DFT results

At the HSE06 level, LiNi2MnO4 in P1 shows a band gap by HSE06 of 2.76 eV.

At the HSE06 level, Fe2VO4 in C2/m shows a band gap by HSE06 of 1.49 eV.

At the HSE06 level, NpMnF6 in Fm-3m shows a band gap by HSE06 of 3.64 eV.

According to HSE06, wolframite-type ReMnO4 in P2/c has a band gap by HSE06 of 0.66 eV.

According to HSE06, spinel CoFe2O4 in Fd-3m has a band gap by HSE06 of 1.70 eV.

According to HSE06, clinopyroxene FeMgSi2O6 in C2/c has a band gap by HSE06 of 4.11 eV.

At the HSE06 level, CuMn2Cr2O8 in Imm2 shows a band gap by HSE06 of 1.91 eV.

According to HSE06, TaCoBa2O6 in I4/mmm has a band gap by HSE06 of 2.60 eV.

According to HSE06, OsCu2Na3O6 in C2/m has a band gap by HSE06 of 2.86 eV.

According to HSE06, V4Mn3LaO12 in Im-3 has a band gap by HSE06 of 1.55 eV.

At the HSE06 level, WCoMgCl7 in P2/c shows a band gap by HSE06 of 2.44 eV.

At the HSE06 level, CoMn2MoO6 in R3 shows a band gap by HSE06 of 1.70 eV.

At the HSE06 level, MnCoCu2S4 in I-42m shows a band gap by HSE06 of 0.00 eV.

According to HSE06, FeBiTlO3Br in P4/nmm has a band gap by HSE06 of 2.14 eV.

According to HSE06, Fe3Na8S8 in C2 has a band gap by HSE06 of 2.49 eV.

According to HSE06, RuNiCl6 in P312 has a band gap by HSE06 of 1.42 eV.

According to HSE06, Fe2Na2Se3S in C2 has a band gap by HSE06 of 2.16 eV.

At the HSE06 level, ZnFeRbP2 in I-4m2 shows a band gap by HSE06 of 0.94 eV.

At the HSE06 level, Bi4O5Se in P-1 shows a band gap by HSE06 of 1.40 eV.

According to HSE06, MnCuF4 in C2/m has a band gap by HSE06 of 2.62 eV.

According to HSE06, Fe5Li9O14 in C2 has a band gap by HSE06 of 1.37 eV.

At the HSE06 level, rock-salt cobalt monoxide shows a band gap by HSE06 of 3.53 eV.

At the HSE06 level, TcRuBiO6 in P-31c shows a band gap by HSE06 of 0.95 eV.

According to HSE06, SrLaCoO4 in C2/m has a band gap by HSE06 of 2.80 eV.